At the DFT-LDA level, Ga_Al in V7Al in No. 166 (1 in 4) (remark: doubtful: it includes the strain energy of another functional's geometry) shows an energy of substitution of -0.13 eV.
According to SevenNet-l3i5 (machine-learned potential), Co_Ge in Hf5Ge3 in No. 193 (1 in 12) has an energy of substitution of 1.17 eV.